Computed values

1. tetragonal Ga₂PoSi (No. 122): G0W0 with spin-orbit coupling calculated bandgap 0.57 eV
2. Sr3Ag8TiNb3O13 (P-1): r²SCAN+rVV10 calculated bandgap 0.00 eV